Simulation summary

| Formula | Space group | System | Theory | Remark | Result |
|---|---|---|---|---|---|
| Li1 N2 Ta1 | R-3m, rhombohedral | - | hybrid DFT (HSE06) | - | computed minimum vertical gap between the valence and conduction bands 2.97 eV; computed band gap in the presence of spin-orbit coupling 2.09 eV |
| La2 Na1 O6 Ta1 | P21/c, monoclinic | - | hybrid DFT (HSE06) | - | computed minimum vertical gap between the valence and conduction bands 5.86 eV |
| Ca1 Ge4 O9 | P321, trigonal | - | hybrid DFT (HSE06) | - | computed minimum vertical gap between the valence and conduction bands 5.19 eV; computed band gap in the presence of spin-orbit coupling 5.11 eV |
| C1 Ga1 V3 | Cmcm, orthorhombic | - | DFT (r2SCAN) | - | total magnetic moment per atom 0.0 μB per atom |
| Ag2 Cu1 O4 P1 | P1, triclinic | Ni replacing Cu | the study of a defect (r2SCAN, against HSE06's band edges) | - | defect formation energy (DFE) with E_F at the center of the band gap, under defect-favoring growth conditions 0.65 eV |
| Be1 Cd1 Ge2 Sb4 | I-4, tetragonal | - | hybrid DFT (HSE06) | - | computed bandgap 0.5 eV |
| Ba3 Br1 O2(01-12) slab | P-3m1, trigonal | - | DFT (r2SCAN) | - | surface energy γ 0.3 J m⁻² |
| Ba1 Mg2 O3 | P-3m1, trigonal | - | NEVPT2 | - | Ni²⁺ ³T_2 absorption band energy 0.906 eV; ³T1(F) crystal-field transition energy of divalent nickel 1.54 eV; Ni²⁺ ³A_2 → ³T_1(P) transition energy 3.17 eV |
| Au2 Th1(10-11) slab | P6/mmm, hexagonal | - | r2SCAN+rVV10 | - | surface energy γ 1.4 J m⁻² |
| Ba16 Mn7 O32 Ti1 | C2/m, monoclinic | - | r2SCAN+U | - | crystallographic density D_x 6.33 g/cm^3; energy relative to competing phases 22 meV/atom |
| Ca3 Mn1 Ni1 O6 | R-3c, rhombohedral | - | DFT (r2SCAN) | - | shear modulus 80 GPa; Young's modulus 200 GPa |
| Ca1 Hf4 Se8 | R-3m, rhombohedral | - | hybrid DFT (HSE06) | - | computed bandgap 0.0 eV |
| Cu1 Ho1 Mg1 | P-62m, hexagonal | - | DFT (r2SCAN) | - | shear modulus 23 GPa; Young's modulus 61.8 GPa |
| KYP2O7 | Cmcm | - | an estimate of Ce³⁺'s light (r2SCAN+U ΔSCF and a learned potential's force constants, scaled to measurement) | - | estimated Ce³⁺ 5d→4f emission energy 3.76 eV |
| Mo2 O11 Ta2 | R-3m, rhombohedral | - | DD-r2SCANH with spin-orbit coupling | - | computed bandgap 4.9 eV |
| SrAu2In2 | Pnma | - | DFT (r2SCAN) | - | minimum site-exchange energy of two unlike atoms 0.72 eV |
| N26 P1 Y27 | Fm-3m, cubic | - | r2SCANh | - | ΔE_f -1.9 eV/atom |
| Pb2GeTe3 | P3m1 | (11-20) surface | RPBE | relaxed again to a volume 10% larger than its try's | E_ad of H using RPBE 0.82 eV |
| CaB2O4 (calcium metaborate) | P21/c, monoclinic | - | DFT (r2SCAN) | - | shear modulus 107 GPa; Young's modulus 265 GPa |
| HfCoAl2 | Cmcm | (010) surface | RPBE | - | RPBE E_ad(CO) -1.72 eV |
| Ag3 Al2 Rb1 | Cmcm, orthorhombic | N interstitial | DFT (r2SCAN) | - | binding energy E_b of one inserted N atom 0.03 eV; partial atomic volume of a single added N atom 9.7 Å3; net cell magnetic moment change ΔM for one added N atom 0.00 μ_B |
| Ag1 Ba3 Cr4 O32 P8 | P1, triclinic | - | hybrid DFT (HSE06) | - | ΔE_f -2.3 eV/atom |
| Sb1 Te2 Ti2 | R-3m, rhombohedral | - | r2SCAN+D4 | - | computed bandgap 0.0 eV |
| CrZr31N32 | Pm-3m | - | DFT-PBEsol | - | ΔE_f -1.9 eV/atom |